At the DFT (PBEsol) level, a (100) slab of BaPtGa₃ (about 11 Å thick, with Ge for the outermost Ga) shows an average nearest-neighbor distance of 2.690 angstrom, a distance between the outermost atomic planes of 9.176 angstrom and a distance from a substituent to the closest unsubstituted atom of the slab of 2.493 angstrom.
At the r2SCAN meta-GGA level, Sn substituting for Ge (next to 3 Ir) in Mg4IrPdGe2 (space group P-6m2) (12.5% Sn) shows a density of states N(E) averaged over approximately EF ± 0.4 eV of 0.186 states/eV per atom.
According to DFT (PBEsol), a neutral Ge vacancy in Cu2GeSTe2 (space group Cm) (30-atom cell) has a density of states N(E) averaged over approximately EF ± 0.4 eV of 0.460 states/eV per atom.
According to r2SCAN meta-GGA, the (001) surface of tetragonal NiCu₈ (space group I4/mmm, #139) (5.3 Å film) has a theoretical band gap of 0.00 eV.
At the r2SCAN meta-GGA level, Mg substituting for Sn in Ru4Zn2SnGe (space group P4/mmm) (1 in 4) shows a lattice parameter along the a axis of 4.285 angstrom, a lattice parameter c of 6.123 angstrom, an average bond length at the dopant site (14 nearest neighbors) of 2.823 angstrom and a change in average atomic volume of -0.518 %.
According to HSE06 hybrid DFT, hexagonal Nb₂FeGa₃ (space group P6₃/mmc, #194) (remark: doubtful: it includes the strain energy of another functional's geometry) has an E_form of -0.30 eV per atom.
At the PBEsol+SOC level, a palladium-on-magnesium substitution in wolframite-type magnesium molybdate (1 in 4) shows a total magnetization of the cell of 1.987 μ_B, a maximum site-projected spin moment of 1.129 μ_B and a maximum absolute m_orb over all atomic sites of 0.199 μ_B.
At the evGW@r2SCAN level, tetragonal ordered CuIn₀.₅Ga₀.₅S₂ (space group I4̄2m, #121) shows a theoretical width of the largest electronic gap close to EF of 1.116 eV and a theoretical HOMO-LUMO gap of 1.116 eV.